First-principles data

Ru(0001) surface with a monolayer of hydrogen adsorbed at fcc hollow sites, N atom (bonded to H, C and N) of intact adsorbed 1,2,4-triazole, coverage 0.99 × 10¹⁴ cm⁻² / r2SCAN on r2SCAN+rVV10 geometries / Bader atomic charge q(N) in the electronic ground state: -0.89 e / Q_Bader of N (final state, incl. core-hole charge): -0.98 e / adsorbate's uptake of Bader electrons in response to core ionisation (overstates the charge transfer): 0.61